crystal & space group & system & method & remark & result \\
\hline
the reaction AlCl3F* → AlCl2F* + Cl* on Al-terminated RuAl(100) & - & - & harmonic transition-state theory on RPBE//rev-vdW-DF2 & - & lg(k_fwd/s⁻¹) at 200 °C 11.3; lg(k_fwd/s⁻¹) at 300 °C 11.6; lg(k_fwd/s⁻¹) at 400 °C 11.8; log10 of the site-normalized backward rate constant in s⁻¹ at unit coverages, 300 °C 9.1 \\
amorphous Ta2O5 with 4.7 OH/nm² & - & bis(tert-butylimido)bis(dimethylamido)molybdenum adsorbed, supercell area 1.27 nm², p_gas = 10 Pa & transition-state theory on r2SCAN+rVV10 & not checked against measurements; a lower, reacted state exists; crowded by its periodic images; one patch of a glass that a learned potential made; the slab has a lower form & log₁₀ of the equilibrium fractional surface coverage of the undissociated molecule at 250 °C, reactions excluded -0.7 \\
bare Cu(111) & - & O atom (in C3H9GeO3; bonded to C and Ge, and to Cu of the surface; one of 2 alike) of reacted Ge(OMe)4 (split into C3H9GeO3 (on Cu) and CH3O (on Cu)), coverage 1.14 per nm² & r2SCAN ΔSCF on r2SCAN+rVV10 geometries & its lab check passed, but had no case like this; other products may be lower & O 1s BE (vs. EF, one-point calibration to experiment) 531.38 eV \\
phosphosilicate glass with one P to eight Si (modelled as Si32P4O74) & - & reaction Si-O + HCl → Si-Cl + H-O of one molecule with one Si-O bond, at one 1.62 Å bond picked as typical, with the attacked Si bonded to 4 O, and the leaving O to 2 Si at an angle of 141° to the bond & r2SCAN on r2SCAN+rVV10 geometries & barely checked against measurements; the glass is a bond-switching model; other bonds change too; probably about 0.2 eV too low, to judge by coupled cluster on molecules; the highest of 2 saddles & transition state energy ETS (referenced to the free gas and pristine glass) 1.86 eV; barrier height from the molecule's lowest-energy configuration adjacent to the bond 1.47 eV \\
B4 ZnO & - & cobalt-for-zinc substitution, charge 0, spin 3/2, about C3v symmetry, nucleus: Zn with 4 O at 1.97 to 1.98 Å, 3.21 Å from the atom with the most spin, mean of 3 alike & r2SCAN on HSE06 geometries & the isotropic part lacks core polarization & isotropic hyperfine coupling constant of ⁶⁷Zn 0.53 MHz; ⁶⁷Zn anisotropic hyperfine constant b (A∥ = a + 2b) 0.16 MHz \\
transition state of the gas-phase abstraction Ir(EtCp)(chd) + H → Ir(cyclo[CH2CHCHCHCHCH])(EtCp) + H2 & - & doublet path; chd: 1,3-cyclohexadiene & ωB97X-D3(BJ) & - & imag. freq. (abs. value) 1262 cm^-1; Hirshfeld partial charge summed over the first reactant's atoms 0.04 e; net spin population (α − β) on the first reactant moiety 0.57 \\
In-Ga-Zn oxide (amorphous, 3:1:2 metal atomic ratio) & - & O atom (bonded to 2 In and 2 Zn; 3.44 Å from the defect) at interstitial H (charge -1; as H on metal; nearest metals In at 1.8 Å, Ga at 2.2 Å, Zn at 2.3 Å, In at 3.1 Å and In at 3.3 Å) & LAK on r2SCAN geometries & such values missed their lab check; a learned potential made the glass; usually not the lowest form at this charge; the sign means little, as η is near 1 & C_Q (e²qQ/h) of ¹⁷O -2.36 MHz \\
interfacial C in the Cu(111)/Si3N4(0001) coincidence interface (beta polymorph of Si3N4) & - & A = 0.50 nm² per solute, coincidence lattice of 9:1 surface meshes, azimuthal rotation 0°, Si3N4 strained by -0.3% and -0.3% & r²SCAN & not checked against measurements; an idealized interface, with no sites tried inside the Si3N4 & E_seg at the most stable segregation site, relative to an interstitial site in bulk Cu (negative if bound) -1.14 eV \\
an isolated pair of neutral Cr and Cu atoms & - & lowest electronic state found, positive if the Cu end is positive & scalar-relativistic r2SCAN & - & dipole moment with the atoms 0.25 Å apart -0.28 D; dipole moment with the atoms 0.3 Å apart 0.70 D; dipole moment with the atoms 0.35 Å apart -2.01 D; dipole moment with the atoms 0.4 Å apart -3.35 D; dipole moment with the atoms 0.45 Å apart -2.77 D; dipole moment with the atoms 0.5 Å apart -2.34 D \\
TiC (B1) Σ3(55-1)/(117)[1-10] ATGB & - & - & RPBE & not checked against measurements & work of separation into two free surfaces 3.02 J m-2 \\
amorphous InGaZnO4 with 6.9 OH per nm² & - & surface O atom (bonded to H and Ga, and to Ga of the adsorbate; donating an H bond to O; 0.2 Å below the adsorbate-free surface's top heavy atom) beside intact adsorbed GaCl3, coverage 0.86 per nm² & PBEsol ΔSCF on r2SCAN+rVV10 geometries & its lab check passed, but had no case like this; one small patch, and a learned potential made the glass; the surface is metastable, as it has a lower form; at best metastable, as a reacted form is lower & O 1s XPS peak position on a binding-energy scale zeroed at the adsorbate-free surface's vacuum level and calibrated with one measured line 537.53 eV; O 1s binding energy shift relative to the substrate peak 2.88 eV \\
cubic ZnTe & - & gold-for-zinc substitution & r2SCAN+rVV10 & - & unpaired-electron count n_unp at a net charge of 0 1; unpaired-electron count n_unp at a net charge of -1 0.0; Au site-projected magnetic moment inside the PAW augmentation sphere, defect charge 0 0.12 μB \\
amorphous HfO2 with 6.7 OH/nm² & - & reaction [C5H13O2Si]* + Hf(MeCp)2Me(OMe) → Me* + [C5H13O2Si]Hf(MeCp)2(OMe)* (Hf(MeCp)2Me(OMe) = methoxo(methyl)bis(methylcyclopentadienyl)hafnium) at a full inhibitor layer of trimethoxy(propyl)silane (bound by Si(nPr)(OMe)3 + H* → SiC5H13O2* + CH4O; 2.5 per nm²), supercell area 1.19 nm², p_gas = 10 Pa & transition-state theory on optB88-vdW//r2SCAN+rVV10 & not checked against measurements; from a constrained structure, not a true saddle; one patch of a glass that a learned potential made; the final products' energy is unknown; with estimated vibrations & log10(net TOF / s⁻¹) at 150 °C, without competing reactions -32.6; log10(net TOF / s⁻¹) at 250 °C, without competing reactions -27.1; log10(net TOF / s⁻¹) at 350 °C, without competing reactions -23.4 \\
gas-phase negative ion formation via e⁻ + SnCl(OH) → Sn(OH) + Cl⁻ & - & - & r2SCAN-D4//ωB97X-D3(BJ) & not checked against measurements & thermochemical onset at 0 K 0.62 eV \\
W6 cluster on Ir(111) & - & most stable isomer not lying flat on the surface & r2SCAN+rVV10 & - & minimum W–W distance within the cluster 2.42 Å; shortest distance to a surface Ir atom 2.50 Å; Bader charge transfer from the cluster to the support (positive when the cluster loses electrons) 2.70 e; cluster-projected net spin moment, Hirshfeld scheme 0.0 μB; cluster adhesion energy referenced to the unrelaxed gas-phase cluster in its supported shape (positive means bound) 21.29 eV \\
amorphous In-Ga oxide (In:Ga = 1:1) & - & O atom (bonded to 1 In and 2 Ga at 1.82 to 2.06 Å), defect-free, quenched sample 4 & HSE06 on r2SCAN geometries & such values missed their lab check; a learned potential made the glass & C_Q (e²qQ/h) of ¹⁷O 6.23 MHz \\
wz-AlN with In on 25% of all cation sites, added plane by plane to adjacent (0001) layers & - & fully relaxed Al36In12N48 supercell, single-domain & GGA-PBEsol & not checked against measurements & C11 310 GPa; C12 118 GPa; C13 102 GPa; C33 347 GPa; C44 77 GPa \\
In-Ga-Zn oxide (amorphous, 1:1:4 metal atomic ratio) & - & Ga atom (bonded to 4 O; 3.42 Å from the defect) at an O vacancy (charge +2; the missing O was bonded to 1 In and 3 Zn; nearest metals Zn at 2.4 Å, Zn at 2.4 Å, Zn at 2.4 Å, In at 2.6 Å and Zn at 3.1 Å) & HSE06 on r2SCAN geometries & such values missed their lab check; a learned potential made the glass; includes a lasting rearrangement of the glass & C_Q(⁷¹Ga) 16.2 MHz \\
a-InZnO (In:Zn = 2:1) & - & Zn atom (bonded to 4 O at 1.91 to 2.13 Å), sample 2, generated by quenching, no defect introduced & r²SCAN & such values missed their lab check; a learned potential made the glass & C_Q(⁶⁷Zn) 24.7 MHz; electric-field-gradient (EFG) asymmetry η 0.67 \\
the gas-phase ion-pair formation e⁻ + GeMe2I2 → GeMe2I⁺ + I⁻ + e⁻ & - & - & CCSD(T)//ωB97X-D3(BJ) & not checked against measurements & thermochemical onset at 0 K 6.72 eV \\
α-cristobalite SiO2(101) slab with single (Q3) silanols at a coverage of 4.9 nm⁻² & - & surface O atom (bonded to Si, and to Al of the adsorbate; 0.3 Å below the adsorbate-free surface's top heavy atom) beside the adsorbed product of the step O-AlMe(OiPr)* + O3 → O-Al(OiPr)(OOOMe)* (earlier: AlMe2(OiPr) monomer binds at O-H and loses Me as CH4), at a coverage of 0.61/nm² & r2SCAN on r2SCAN+rVV10 geometries & the product may have lower forms & initial-state Bader charge of O (no core hole) -1.62 e; QTAIM charge of O in the presence of the core hole, including the hole's charge -0.88 e \\
wurtzite-structure Al0.67Sc0.33N with 12.5% of its cation sites occupied by Gd & - & fully relaxed Al26Sc16Gd6N48 supercell, one special quasi-random structure & r2SCAN+rVV10 & - & average Z*_Born(N) for directions perpendicular to c -2.87 e; mean transverse (Born) effective charge Z*T of N for displacement and polarization along c -3.03 e \\
O vacancy in amorphous In–Ga–Zn–O with a cation ratio In:Ga:Zn of 3:2:1 & - & N = 174 atoms, sample 4, EF − E_CBM = 0, with respect to ½O2 & r²SCAN & a learned potential made the glass; not checked against measurements; corrected for the glass's own relaxation; a lower path may be missing & formation plus migration energy for long-range diffusion, from the lowest-energy site, charge state +2 3.07 eV \\
initially bare α-Al2O3(0001), after replacing 7.3 O per nm² by 2 Cl each & - & reaction O(surface) + Cl2(g) → 2 Cl(surface) + 1/2 O2(g), 1.37 nm² cell & RPBE//r2SCAN+rVV10 & not checked against measurements; a rebuilt layer, which a real surface needn't reach & mean reaction energy between zero coverage and this coverage 0.26 eV \\
Al & Fm-3m & Li_Al at the (111) intrinsic stacking fault, vs. its position in the bulk host & PBEsol on rescaled r2SCAN geometries (VASP) & not checked against measurements & segregation energy in a hexagonally stacked layer 1.2 Å from the fault centre 0.001 eV; site energy at 3.5 Å from the fault center (cubic stacking) -0.004 eV \\
the reaction Ru(CH2CHCHCH2)* + O* → Ru(CH2CHCHCH)* + OH* on Ru(10-11) & - & - & RPBE//rev-vdW-DF2 & this method puts whole depositions too far uphill & reaction energy with each species adsorbed separately 0.34 eV \\
wurtzite GaN with Zn on 8.33% of the cation sites and Ti on 8.33% of the cation sites & - & stress-free, one quasi-random Ga40Zn4Ti4N48 cell, uniform polarization reversal through the layered hexagonal structure & r²SCAN & the same calculation in r2SCAN+rVV10 missed its lab check; real films switch at far lower fields & forward-switching intrinsic Ec, from the steepest gradient of the energy–polarization path 32.8 MV/cm; homogeneous-switching coercive field from the path's steepest slope, backward 31.8 MV/cm \\
N on O's site in a stack of amorphous Al2O3 between W(110) electrodes with 6.2 more O per nm² & - & 8.8 Å from the electrode's outer plane at interface 1, in the amorphous Al2O3, at a site bonded to 3 Al, 8.8×10¹³ per cm² & r²SCAN & one site in one model; includes another atom's leaving its site & defect charge state with EF aligned to the electrode Fermi level -1 e; shortest bond distance from the N atom, to a neighboring Al 1.84 Å \\
one O atom filling a single Ni vacancy 4.0 Å beneath the Ni/Si-terminated (111) facet of NiSi & - & shortest axis b, longest axis c, oxygen relaxes out of the lattice site & BEEF-vdW on rescaled rev-vdW-DF2 geometries & the same calculation in rev-vdW-DF2 missed its lab check on pure metals; a whole plane shifted sideways, so it may depend on the slab's size & E_f(O_Ni) referenced to H2O(g) − H2(g) and to FM bulk Ni 2.16 eV \\
an isolated pair of neutral Re atoms & - & lowest electronic state found, relative to the separate atoms & scalar-relativistic ωB97M-V & not checked against measurements & pair interaction energy at an interatomic distance of 1 Å 277.3 eV \\
amorphous form of In2O3 & - & O atom (bonded to 3 In; 2.46 Å from the defect) at an O vacancy holding two H (charge +2; as one H on metal and a hydroxyl; the missing O was bonded to 4 In; nearest metals In at 2.1 Å, In at 2.5 Å, In at 2.8 Å, In at 2.9 Å and In at 3.5 Å) & HSE06 on r2SCAN geometries & such values missed their lab check; a learned potential made the glass & C_Q (e²qQ/h) of ¹⁷O 5.10 MHz \\
SiH3(NMe2) adsorbed on β-Si3N4(0001) with 6.0 F and 6.0 NH per nm² & - & associative (non-dissociative) adsorption at 0.67 nm⁻² & r2SCAN+rVV10 & - & surface deformation energy 0.01 eV; ΔE_def of the adsorbate 0.04 eV; interaction energy (E_int) of the distorted fragments, adsorbate and surface -0.56 eV; nonlocal correlation contribution to the adsorption energy (dispersion) -0.31 eV \\